First-principles data

Q: What does r2SCAN shifted to the HSE06 gap + spin-orbit coupling give for Mg1 O9 Pb3 Ta2 (#164)?
A: The refractive index for 589 nm light polarised normal to the c axis is 2.58 and the refractive index at 589 nm for light polarized along c is 2.57.
Experimentally, Mg1 O9 Pb3 Ta2 (cubic perovskite, Pm-3m) has a refractive index of 2.475 (single crystal).

Task: estimate the r2SCAN+U shifted to the HSE06 gap result for Na2Ni2MnO6 (C2/m).
Answer: refractive index at 589 nm for light polarized along c 2.01, n(589 nm) for E ⊥ bc 2.42 and n_b(589 nm) 2.62

Q: What does r2SCAN+rVV10 shifted to the HSE06 gap give for C₁₃H₁₀N₂O₄ (#2)?
A: The refractive index at 589 nm at 40° to the c axis is 1.80, the n (λ = 589 nm, E at 47° to a) is 1.88 and the refractive index for 589 nm light polarised at an angle of 49° to the b-axis is 2.15.

Task: estimate the r2SCAN shifted to the HSE06 gap + spin-orbit coupling result for Ga1 I3 (#14).
Answer: n_b(589 nm) 2.24, n(589 nm, E ⊥ ab) 2.26 and refractive index along the a axis at 589 nm 2.27